Computed values

At the r2SCAN+rVV10 level, orthorhombic CrFeIr2 in Pmm2 shows an average DOS within approximately ±0.4 eV of the Fermi level of 0.893 states/eV per atom. According to DFT (PBEsol), La3Pt2Zn4 in C2/m has an average DOS within approximately ±0.4 eV of the Fermi level of 0.690 states/eV per atom. According to r2SCAN meta-GGA, a neutral missing Nb atom (next to 4 Nb and 12 V) in trigonal ZrNb3V8 in P3m1 (supercell size: 36 atoms) has an average DOS within approximately ±0.4 eV of the Fermi level of 1.237 states/eV per atom. According to r2SCAN+rVV10, rhombohedral Ba8Pd3Cu in R-3m has an average DOS within approximately ±0.4 eV of the Fermi level of 0.771 states/eV per atom. According to r2SCAN+D3(BJ), trigonal TaCr2S6 in P-31m has an average DOS within approximately ±0.4 eV of the Fermi level of 0.378 states/eV per atom, a degree of spin polarisation around EF of 75.43 % and a maximum local spin moment of 2.822 μB. According to r2SCAN-L, a Lu dopant on an Ag site in α′-Ag3In (1 out of 24) (remark: doubtful) has an average DOS within approximately ±0.4 eV of the Fermi level of 0.332 states/eV per atom. According to HSE06+D3(BJ), a neutral Se vacancy (site 2 of 8) in TaSn2PtSe8 in Pm (36-atom cell) (remark: doubtful: the average over energy may be far from the value at the Fermi level itself, and can even change the other way) has an average DOS within approximately ±0.4 eV of the Fermi level of 0.148 states/eV per atom. At the PBEsol+D3(BJ) level, cubic AuBiAs in P213 shows an average DOS within approximately ±0.4 eV of the Fermi level of 0.442 states/eV per atom. At the DFT-LDA level, a Ga dopant on a Pt site in tetragonal Pt2Ni3 in I4/mmm (1 out of 10) shows an average DOS within approximately ±0.4 eV of the Fermi level of 1.587 states/eV per atom, a degree of spin polarisation around EF of -37.17 %, a total spin moment ms of the cell of 9.879 μB and a maximum local spin moment of 0.629 μB. According to r2SCAN meta-GGA, an In dopant on a Bi site in tetragonal Ni5GaBi in P4/mmm (1 out of 4) has an average DOS within approximately ±0.4 eV of the Fermi level of 0.776 states/eV per atom. According to DFT (PBEsol), Ir2Zn2B in P4/mbm has an average DOS within approximately ±0.4 eV of the Fermi level of 0.328 states/eV per atom. At the rVV10 level, monoclinic Hf2ZrTaS8 in C2/m shows an average DOS within approximately ±0.4 eV of the Fermi level of 0.326 states/eV per atom, a modulus of rigidity (Hill average) of 26.55 GPa, a Young's modulus (Voigt–Reuss–Hill average) of 65.67 GPa and a Voigt-Reuss-Hill Poisson ratio ν_VRH of 0.237. At the DFT (PBEsol) level, a neutral missing Mo atom (site 1 of 2) in tetragonal Ta3Mo2 in P4/mmm (supercell size: 40 atoms) shows an average DOS within approximately ±0.4 eV of the Fermi level of 0.905 states/eV per atom. According to HSE06 hybrid DFT, Pt substituting for Al in FeAl in Pm-3m (1 in 16) (remark: doubtful: the cell isn't fully relaxed) has an average DOS within approximately ±0.4 eV of the Fermi level of 0.204 states/eV per atom, a degree of spin polarisation around EF of -8.21 %, a total spin moment ms of the cell of 41.18 μB and a maximum local spin moment of 3.064 μB. At the r2SCAN+SOC level, a Ru dopant on a Ti site in B11 TiAu in P4/nmm (1 out of 16) shows an average DOS within approximately ±0.4 eV of the Fermi level of 0.603 states/eV per atom. At the r2SCAN+rVV10 level, a Mo dopant on a Hf site in trigonal Hf2Zr3CrN6 in P-3m1 (1 out of 6) shows an average DOS within approximately ±0.4 eV of the Fermi level of 0.293 states/eV per atom, a degree of spin polarisation around EF of -6.35 % and a maximum local spin moment of 2.308 μB. According to DFT (PBEsol), a neutral missing Ni atom in cubic Mo3Ni in Pm-3n (supercell size: 32 atoms) has an average DOS within approximately ±0.4 eV of the Fermi level of 1.055 states/eV per atom. At the HSE06 hybrid DFT level, tetragonal Au2Cu in I4/mmm (remark: doubtful: the cells may differ in a second way, such as a distortion that only some of them made, so their differences needn't come from the stated change) shows an average DOS within approximately ±0.4 eV of the Fermi level of 0.235 states/eV per atom. At the HSE06 hybrid DFT level, NiCu2Al in P4/mmm shows an average DOS within approximately ±0.4 eV of the Fermi level of 0.333 states/eV per atom. At the DFT-LDA level, a S dopant on a Br site in tetragonal Cs2TaBrI5 in I4mm (1 out of 4) shows an average DOS within approximately ±0.4 eV of the Fermi level of 0.647 states/eV per atom. According to vdW-DF, a neutral Zn antisite on the In site in orthorhombic Mg5Zn2In in Fmmm (supercell size: 32 atoms) has an average DOS within approximately ±0.4 eV of the Fermi level of 0.372 states/eV per atom. At the DFT (PBEsol) level, orthorhombic MoPt2 in Cmcm shows an average DOS within approximately ±0.4 eV of the Fermi level of 0.579 states/eV per atom. According to HSE12s, a neutral vanadium antisite on the Ga site in tetragonal VRh2Ga in P4/mmm (supercell size: 32 atoms) has an average DOS within approximately ±0.4 eV of the Fermi level of 0.467 states/eV per atom. At the DFT (PBEsol) level, a neutral Pt-on-Bi antisite (site 2 of 2) in PtPd12Bi3 in P4/mmm (32-atom cell) shows an average DOS within approximately ±0.4 eV of the Fermi level of 0.955 states/eV per atom. At the r2SCAN+rVV10 level, an Au dopant on a Mg site (4-fold site) in rhombohedral MgV2O4 in R3m (1 out of 4) shows an average DOS within approximately ±0.4 eV of the Fermi level of 0.349 states/eV per atom, a degree of spin polarisation around EF of 99.98 %, a total spin moment ms of the cell of 15 μB and a maximum local spin moment of 1.664 μB. According to r2SCAN meta-GGA, a neutral Si vacancy (next to 2 Hf, 4 Pt and 2 Si) in HfMoPt4Si6 in Pm (24-atom cell) has an average DOS within approximately ±0.4 eV of the Fermi level of 0.276 states/eV per atom. At the DFT (PBEsol) level, monoclinic Ba6ZnIn3Ge4 in C2 shows an average DOS within approximately ±0.4 eV of the Fermi level of 0.572 states/eV per atom and an E_mix (ref. Ba3Zn2Ge2 and Ba3In2Ge2, both Immm) of 2.914 meV/atom. According to HSE06 hybrid DFT, a neutral Ag antisite on the Y site in hexagonal Y3Pd3Ag2 in P63/mcm (supercell size: 32 atoms) has an average DOS within approximately ±0.4 eV of the Fermi level of 0.461 states/eV per atom. At the r2SCAN meta-GGA level, hexagonal BaPt2Cu3 in P6/mmm shows an average DOS within approximately ±0.4 eV of the Fermi level of 0.365 states/eV per atom, a modulus of rigidity (Hill average) of 43.93 GPa, a Young's modulus (Voigt–Reuss–Hill average) of 116.5 GPa, a C11 of 144.0 GPa, a C12 of 78.82 GPa and a C13 of 90.65 GPa. According to DFT (PBEsol), Al substituting for In (11-fold site) in ScAuIn5 in P4/mmm (1 in 20) has an average DOS within approximately ±0.4 eV of the Fermi level of 0.446 states/eV per atom. At the r2SCAN meta-GGA level, a neutral H interstitial in rhombohedral Zr2S3 in R-3 (supercell size: 40 atoms) shows an average DOS within approximately ±0.4 eV of the Fermi level of 0.406 states/eV per atom. According to r2SCAN+SOC, a neutral missing Ag atom in rhombohedral Ba4Ag2Ga in R-3m (supercell size: 28 atoms) has an average DOS within approximately ±0.4 eV of the Fermi level of 0.783 states/eV per atom.